First-principles data

| Formula | Symmetry | Case | Functional | Electron affinity [eV] | experiment |
|---|---|---|---|---|---|
| GaAl4Sb5 | Imm2 | (100) surface, 4.4 Å film | HSE06 | 3.52 | - |
| Sb2Se3 | Pnma | sheet, 2 layers | LDA | 4.49 | Sb2Se3 (Pnma): electron affinity = 4.15 eV |
| GeSiO4 | I41md | (110) surface, 8.6 Å film | PBEsol | 5.57 | - |
| Si3N4 | - | (0001)-oriented slab, approximately 7 Å thick | r2SCAN+rVV10 | 3.76 | - |